DFT results

## InP, S substituting for P complexed with Be substituting for In, trigonal C_3v center, charge q = 0
r²SCAN results
average distance between the defect Be and its 3 neighbouring P atoms in a supercell of 64 lattice sites sampled at a single k-point: 2.247 Å
total magnetic moment (spin contribution): 0 μ_B